Within r2SCAN meta-GGA, SnCdSi2O6 in C2/c is found to have a theoretical bandgap of 3.41 eV.